Relaxed structures from a DFT study of Au on B's site at the B core of the 30° Shockley partial in BAs (F-43m)

They can include metastable forms and reference structures, such as a clean host or a free molecule. Learned potentials proposed many of the starting structures, and made any amorphous part.

Carriers that the clean core traps (288 As and 288 B atoms, charge +2), relaxed in r2SCAN:
576
Lattice="18.0959 -16.6167 0.8433 17.1672 16.6167 -0.6945 0 0 13.5337" pbc="T T T"
As 10.552 7.951 -0.268
B 12.526 8.635 -0.17
B 24.258 8.637 -0.213
B 14.577 3.106 -0.056
As 14.524 5.179 -0.115
As 20.397 5.179 -0.095
B 16.481 5.865 -0.094
B 22.337 5.875 -0.139
As 16.462 7.939 -0.108
As 22.316 7.937 -0.15
B 18.417 8.624 -0.104
As 12.545 10.72 -0.15
As 18.423 10.698 -0.081
B 14.52 11.398 -0.09
B 20.375 11.383 -0.1
As 18.508 2.414 -0.02
B 20.444 3.109 -0.047
As 14.572 13.475 -0.019
As 20.401 13.455 -0.044
B 16.545 14.168 0.002
As 16.662 -0.351 0.089
B 12.799 0.334 0.079
B 18.594 0.341 0.068
B 22.658 -2.409 0.225
As 10.905 -0.385 0.153
B 10.939 -2.471 0.257
As 24.712 -5.854 0.38
B 9.051 -5.302 0.401
As 9.051 -3.281 0.396
As 26.688 -3.019 0.421
As 7.088 -5.936 0.496
B 26.683 -5.132 0.471
B 5.174 -2.473 0.605
As 5.226 -0.37 0.739
B 28.707 -2.376 0.771
B 3.342 0.354 0.825
As 34.776 -0.354 0.969
B 32.858 0.353 1.019
As 3.547 2.437 1.009
B 5.551 3.113 1.083
As 28.854 -0.298 1.157
As 5.595 5.192 1.158
B 29.116 3.183 1.297
As 29.141 5.233 1.326
B 7.58 5.856 1.321
B 25.253 5.911 1.443
As 25.239 7.96 1.45
B 9.566 8.661 1.39
As 9.647 2.366 1.499
As 27.183 2.52 1.488
As 11.562 5.172 1.495
As 23.321 5.193 1.539
As 13.514 7.946 1.538
As 21.435 2.421 1.645
B 11.606 3.092 1.565
B 23.362 3.126 1.582
As 17.468 5.176 1.608
B 13.527 5.866 1.557
B 19.415 5.864 1.597
As 19.394 7.934 1.584
B 15.479 8.629 1.579
B 21.341 8.62 1.554
As 15.492 10.707 1.604
As 21.34 10.684 1.572
B 17.455 11.393 1.62
As 8.093 -0.563 1.745
B 21.535 0.348 1.729
As 15.573 2.414 1.661
B 17.519 3.104 1.659
As 17.498 13.469 1.685
B 19.455 14.163 1.673
B 17.75 -13.474 1.845
As 13.746 -0.36 1.805
As 19.601 -0.348 1.762
As 25.399 -0.297 1.752
B 9.903 0.314 1.81
B 15.677 0.341 1.772
As 15.794 -14.172 1.859
As 17.8 -11.4 1.911
B 19.762 -10.712 1.926
B 15.868 -7.945 1.949
As 15.852 -5.875 1.937
B 17.799 -5.185 1.925
As 17.753 -3.112 1.875
B 13.839 -2.433 1.888
B 19.699 -2.421 1.872
B 13.916 -10.7 1.96
As 13.921 -8.635 1.979
As 19.781 -8.635 1.953
B 21.745 -7.95 1.995
As 21.739 -5.87 1.976
B 11.946 -5.211 1.992
B 23.702 -5.174 2.038
As 11.912 -3.142 1.951
As 23.669 -3.094 1.966
B 25.621 -2.36 2.022
As 25.695 -8.66 2.14
B 10.024 -7.981 2.079
As 10.015 -5.931 2.085
B 8.068 -2.569 2.078
As 27.677 -5.855 2.207
B 6.117 -5.254 2.211
As 6.128 -3.201 2.248
B 27.168 0.568 2.176
B 29.663 -5.194 2.373
B 6.345 0.319 2.409
As 29.707 -3.113 2.45
B 31.708 -2.441 2.521
As 2.385 -0.359 2.499
B 0.466 0.351 2.549
As 31.904 -0.355 2.694
B 30.025 0.348 2.78
As 6.554 2.387 2.768
As 30.083 2.452 2.932
B 28.17 5.92 3.038
B 8.576 3.03 3.095
B 26.211 3.284 3.14
As 8.577 5.139 3.058
As 26.208 5.288 3.133
As 10.552 7.952 3.116
B 10.552 5.853 3.151
B 22.343 5.873 3.243
As 22.32 7.936 3.233
B 12.525 8.637 3.215
B 24.266 8.626 3.17
As 12.542 10.724 3.237
As 12.617 2.403 3.305
As 24.327 2.456 3.278
B 14.571 3.103 3.329
B 20.451 3.107 3.335
As 14.522 5.178 3.269
As 20.402 5.177 3.288
B 16.479 5.864 3.29
As 16.462 7.939 3.275
B 18.418 8.625 3.279
As 18.426 10.699 3.301
B 14.517 11.399 3.298
B 20.38 11.386 3.282
As 20.416 13.46 3.336
B 18.615 0.342 3.447
B 24.364 0.366 3.391
As 18.514 2.415 3.362
As 14.565 13.477 3.372
B 16.537 14.168 3.392
As 18.704 -14.174 3.528
B 20.678 -13.476 3.55
As 16.68 -0.35 3.468
As 22.478 -0.338 3.459
B 12.74 0.333 3.483
B 14.849 -13.466 3.575
As 14.883 -11.395 3.633
As 20.734 -11.402 3.62
B 16.832 -10.707 3.612
As 16.845 -8.634 3.636
B 18.799 -7.947 3.64
As 18.786 -5.873 3.627
B 14.871 -5.19 3.628
B 20.741 -5.186 3.648
As 14.827 -3.12 3.582
As 20.696 -3.112 3.59
B 10.925 -2.458 3.644
B 16.764 -2.423 3.555
B 22.644 -2.408 3.612
As 10.808 -0.392 3.557
B 22.71 -10.722 3.681
As 11.005 -8.651 3.747
As 22.734 -8.638 3.702
B 12.946 -7.952 3.682
As 12.931 -5.889 3.673
B 24.707 -7.952 3.798
As 24.714 -5.855 3.763
B 9.027 -5.238 3.79
As 9.013 -3.171 3.789
As 26.703 -3.033 3.798
As 7.087 -5.933 3.881
B 26.689 -5.139 3.852
B 5.204 -2.477 3.985
B 27.228 0.563 4.003
B 28.735 -2.393 4.134
As 5.342 -0.39 4.097
B 3.414 0.344 4.18
As 34.75 -0.354 4.378
As 28.987 -0.321 4.42
B 32.826 0.352 4.432
As 3.56 2.431 4.384
B 5.558 3.107 4.455
As 5.599 5.189 4.537
B 29.135 3.191 4.647
As 27.214 2.512 4.72
As 29.147 5.237 4.7
B 7.582 5.854 4.702
B 9.565 8.662 4.775
As 9.62 2.357 4.889
As 11.556 5.166 4.879
As 23.319 5.195 4.932
B 13.524 5.862 4.941
B 25.251 5.913 4.856
As 13.513 7.943 4.92
As 25.238 7.961 4.853
B 21.34 8.618 4.937
As 25.526 -0.283 5.013
As 15.577 2.414 5.042
As 21.43 2.421 5.038
B 11.593 3.083 4.95
B 17.521 3.104 5.041
B 23.356 3.128 4.974
As 17.468 5.177 4.99
B 19.416 5.864 4.978
As 19.393 7.933 4.966
B 15.479 8.627 4.962
As 15.494 10.704 4.986
As 21.336 10.681 4.958
B 17.457 11.392 5.002
B 15.688 0.341 5.141
B 21.515 0.347 5.138
As 17.503 13.467 5.064
B 19.461 14.162 5.051
B 17.746 -13.473 5.235
As 13.764 -0.359 5.169
As 19.589 -0.348 5.165
B 9.796 0.302 5.248
As 15.787 -14.172 5.25
As 17.798 -11.399 5.296
B 13.92 -10.696 5.34
B 19.76 -10.71 5.312
As 19.781 -8.633 5.337
B 15.869 -7.944 5.333
As 15.852 -5.875 5.322
B 17.798 -5.185 5.31
As 11.916 -3.143 5.327
As 17.751 -3.113 5.261
As 23.682 -3.082 5.344
B 13.842 -2.432 5.266
B 19.696 -2.422 5.259
As 13.923 -8.633 5.363
B 21.747 -7.947 5.379
As 10.016 -5.933 5.449
As 21.743 -5.866 5.359
B 11.948 -5.212 5.37
B 23.709 -5.167 5.419
B 25.647 -2.347 5.385
As 25.695 -8.661 5.523
B 10.024 -7.982 5.452
B 8.042 -2.562 5.545
As 27.674 -5.853 5.594
B 6.111 -5.259 5.599
As 6.114 -3.209 5.648
B 29.656 -5.189 5.763
As 29.694 -3.103 5.845
B 6.232 0.336 5.849
B 31.689 -2.434 5.913
As 8.034 -0.558 5.911
As 2.416 -0.36 5.859
B 0.496 0.352 5.913
As 31.808 -0.341 6.11
B 29.856 0.381 6.202
As 6.528 2.399 6.163
As 30.033 2.464 6.322
As 8.572 5.141 6.444
B 28.176 5.908 6.419
B 8.566 3.035 6.482
B 26.272 3.115 6.512
As 26.242 5.199 6.51
B 10.55 5.853 6.535
As 10.552 7.951 6.499
B 22.337 5.874 6.628
As 22.316 7.937 6.617
B 12.526 8.635 6.596
B 24.258 8.637 6.554
As 12.545 10.72 6.617
B 24.514 0.378 6.739
As 12.627 2.405 6.685
As 18.508 2.414 6.747
As 24.35 2.438 6.654
B 14.577 3.106 6.71
B 20.444 3.109 6.72
As 14.524 5.179 6.652
As 20.397 5.179 6.672
B 16.481 5.865 6.673
As 16.462 7.939 6.659
B 18.417 8.624 6.663
As 18.423 10.698 6.686
B 14.52 11.398 6.677
B 20.375 11.383 6.666
As 14.572 13.475 6.748
As 20.401 13.455 6.723
As 22.559 -0.338 6.82
B 12.799 0.334 6.846
B 18.594 0.341 6.835
B 16.545 14.168 6.769
As 18.714 -14.174 6.907
B 20.686 -13.478 6.928
B 16.758 -2.424 6.94
As 10.905 -0.385 6.919
As 16.662 -0.351 6.856
B 14.826 -13.472 6.963
As 14.874 -11.398 7.018
As 20.738 -11.403 7
B 16.828 -10.71 6.996
As 16.843 -8.635 7.02
B 18.799 -7.947 7.024
As 18.788 -5.871 7.01
B 14.866 -5.191 7.013
B 20.745 -5.183 7.031
As 14.821 -3.119 6.966
As 20.703 -3.107 6.971
B 10.939 -2.471 7.024
B 22.658 -2.409 6.992
B 22.713 -10.726 7.062
As 10.999 -8.651 7.13
As 22.735 -8.64 7.085
B 12.943 -7.954 7.066
As 12.925 -5.889 7.057
As 24.711 -5.854 7.147
B 24.707 -7.952 7.181
B 9.051 -5.302 7.168
B 26.683 -5.132 7.238
As 9.051 -3.281 7.163
As 26.688 -3.019 7.188
As 7.088 -5.936 7.263
B 5.174 -2.473 7.372
B 28.707 -2.376 7.538
As 5.226 -0.37 7.506
B 3.342 0.354 7.592
As 34.776 -0.354 7.736
B 32.857 0.353 7.786
As 3.547 2.437 7.776
B 5.551 3.113 7.849
As 28.855 -0.298 7.923
As 5.595 5.192 7.925
B 29.116 3.183 8.064
As 29.141 5.233 8.093
B 7.58 5.856 8.088
B 25.253 5.911 8.21
As 25.239 7.96 8.217
B 9.566 8.661 8.157
As 9.647 2.366 8.266
As 27.183 2.519 8.255
B 11.606 3.092 8.332
B 23.362 3.126 8.349
As 11.562 5.172 8.261
As 23.321 5.193 8.306
B 13.527 5.866 8.324
As 13.514 7.946 8.304
B 15.479 8.629 8.346
B 21.341 8.62 8.321
As 21.34 10.684 8.339
As 15.573 2.414 8.428
As 21.435 2.421 8.412
B 17.519 3.104 8.426
As 17.468 5.176 8.375
B 19.415 5.864 8.364
As 19.394 7.934 8.351
As 15.492 10.707 8.371
B 17.455 11.393 8.387
B 19.455 14.163 8.44
As 8.093 -0.563 8.512
As 19.601 -0.348 8.529
As 25.4 -0.297 8.518
B 15.677 0.341 8.539
B 21.534 0.348 8.496
As 17.498 13.469 8.451
As 15.794 -14.172 8.625
B 17.75 -13.474 8.612
As 17.753 -3.112 8.642
B 19.699 -2.421 8.639
As 13.746 -0.36 8.572
B 9.903 0.314 8.577
As 17.8 -11.4 8.678
B 13.916 -10.7 8.727
B 19.762 -10.712 8.693
As 13.921 -8.635 8.746
As 19.781 -8.635 8.719
B 15.868 -7.945 8.716
As 15.852 -5.875 8.704
As 21.739 -5.87 8.743
B 17.799 -5.185 8.692
As 11.912 -3.142 8.718
As 23.669 -3.094 8.733
B 13.839 -2.433 8.655
B 10.024 -7.981 8.845
B 21.745 -7.95 8.761
B 11.946 -5.211 8.759
B 23.702 -5.174 8.805
B 8.068 -2.569 8.845
B 25.621 -2.359 8.789
As 25.695 -8.66 8.907
As 10.015 -5.931 8.852
B 27.169 0.568 8.942
As 27.677 -5.855 8.974
B 6.117 -5.254 8.978
As 6.128 -3.201 9.015
B 29.663 -5.194 9.14
As 29.707 -3.113 9.217
B 6.345 0.319 9.176
B 31.708 -2.441 9.288
As 2.385 -0.359 9.266
B 0.466 0.351 9.316
As 31.904 -0.355 9.461
B 30.025 0.348 9.547
As 6.554 2.387 9.535
As 30.083 2.452 9.699
As 8.577 5.139 9.825
B 28.17 5.92 9.805
B 8.576 3.03 9.861
B 26.211 3.284 9.907
As 26.208 5.288 9.899
B 10.552 5.853 9.918
As 10.552 7.952 9.883
B 24.266 8.627 9.937
As 24.327 2.456 10.045
As 14.522 5.178 10.036
B 22.343 5.873 10.01
As 16.462 7.939 10.042
As 22.32 7.936 10
B 12.525 8.637 9.982
B 18.418 8.625 10.046
As 12.542 10.724 10.004
B 20.38 11.386 10.049
As 12.617 2.403 10.072
As 18.514 2.415 10.129
B 14.571 3.103 10.096
B 20.451 3.107 10.102
As 20.402 5.177 10.055
B 16.479 5.864 10.057
As 18.426 10.699 10.068
B 14.517 11.399 10.065
As 14.565 13.477 10.139
As 20.416 13.46 10.103
As 16.68 -0.35 10.235
As 22.478 -0.338 10.226
B 12.74 0.333 10.25
B 18.615 0.342 10.214
B 24.364 0.366 10.158
B 16.537 14.168 10.159
As 18.704 -14.174 10.295
B 14.849 -13.466 10.342
B 20.678 -13.476 10.317
As 14.827 -3.12 10.348
B 16.764 -2.423 10.322
As 10.808 -0.392 10.324
As 14.883 -11.395 10.4
As 20.734 -11.402 10.387
B 16.832 -10.707 10.379
B 22.71 -10.722 10.448
As 16.845 -8.634 10.403
B 12.946 -7.952 10.449
B 18.799 -7.947 10.407
As 12.931 -5.889 10.44
As 18.786 -5.873 10.394
B 14.871 -5.19 10.395
B 20.741 -5.186 10.415
As 20.696 -3.112 10.357
B 10.925 -2.458 10.411
B 22.644 -2.408 10.379
As 11.005 -8.651 10.513
As 22.734 -8.638 10.469
As 24.714 -5.855 10.53
B 24.707 -7.952 10.565
As 7.087 -5.933 10.647
B 9.027 -5.238 10.557
B 26.689 -5.139 10.619
As 9.013 -3.171 10.555
As 26.703 -3.033 10.565
B 5.204 -2.477 10.752
B 27.228 0.563 10.769
B 28.735 -2.393 10.9
As 5.342 -0.39 10.864
B 3.414 0.344 10.947
As 34.75 -0.354 11.144
As 28.987 -0.321 11.187
B 32.826 0.352 11.199
As 3.56 2.431 11.15
B 5.558 3.107 11.222
As 5.599 5.189 11.303
B 29.136 3.19 11.414
As 27.214 2.511 11.487
As 29.147 5.237 11.467
B 7.582 5.854 11.469
B 9.565 8.662 11.542
As 11.556 5.166 11.646
B 25.251 5.913 11.622
As 25.238 7.961 11.619
As 9.62 2.357 11.656
B 11.593 3.083 11.717
B 23.356 3.128 11.741
As 23.319 5.195 11.699
B 13.524 5.862 11.708
B 19.416 5.864 11.745
As 13.513 7.943 11.687
As 19.393 7.933 11.733
B 15.479 8.627 11.729
B 21.34 8.618 11.703
As 21.336 10.681 11.724
As 25.526 -0.283 11.78
As 15.577 2.414 11.809
As 21.431 2.421 11.805
B 17.521 3.104 11.808
As 17.468 5.177 11.757
As 15.494 10.704 11.753
B 17.457 11.392 11.769
As 17.503 13.467 11.831
B 19.461 14.162 11.818
As 13.764 -0.359 11.936
As 19.589 -0.348 11.932
B 15.688 0.341 11.908
B 21.515 0.347 11.905
As 15.787 -14.172 12.017
B 17.746 -13.473 12.001
As 17.751 -3.113 12.028
B 13.842 -2.432 12.033
B 19.696 -2.422 12.026
B 9.796 0.302 12.015
As 17.798 -11.399 12.063
B 13.92 -10.696 12.107
B 19.76 -10.71 12.078
As 13.923 -8.633 12.13
As 19.781 -8.633 12.103
B 15.869 -7.944 12.099
B 21.747 -7.947 12.145
As 15.851 -5.875 12.088
As 21.743 -5.866 12.126
B 11.948 -5.212 12.137
B 17.798 -5.185 12.077
As 11.916 -3.143 12.094
As 23.682 -3.082 12.111
B 10.024 -7.982 12.218
As 10.016 -5.933 12.216
B 23.709 -5.167 12.186
B 25.647 -2.347 12.152
As 25.695 -8.661 12.29
B 8.042 -2.562 12.312
As 27.674 -5.853 12.36
B 6.111 -5.259 12.366
As 6.114 -3.209 12.415
B 29.656 -5.189 12.53
As 29.694 -3.103 12.612
As 2.416 -0.36 12.626
B 6.232 0.336 12.616
B 31.689 -2.434 12.68
As 8.034 -0.558 12.678
B 0.497 0.352 12.68
As 31.808 -0.342 12.877
As 6.528 2.399 12.93
B 29.856 0.381 12.969
As 30.033 2.464 13.089
B 8.566 3.035 13.249
As 8.572 5.141 13.211
B 28.176 5.908 13.186
B 26.272 3.115 13.279
As 26.242 5.199 13.276
B 10.55 5.853 13.302
As 24.35 2.439 13.42
B 24.514 0.378 13.506
As 12.627 2.405 13.452
As 22.559 -0.338 13.587
As 18.714 -14.174 13.674
B 14.826 -13.472 13.729
B 20.686 -13.478 13.694
As 14.821 -3.119 13.733
As 20.703 -3.107 13.738
B 16.758 -2.424 13.706
As 14.874 -11.398 13.785
As 20.738 -11.403 13.767
B 16.828 -10.71 13.763
B 22.713 -10.726 13.829
As 16.843 -8.635 13.787
B 12.943 -7.954 13.833
B 18.799 -7.947 13.791
As 12.925 -5.889 13.824
As 18.788 -5.871 13.777
B 14.866 -5.191 13.779
B 20.745 -5.183 13.798
As 10.999 -8.651 13.897
As 22.735 -8.64 13.851
B 24.707 -7.952 13.948
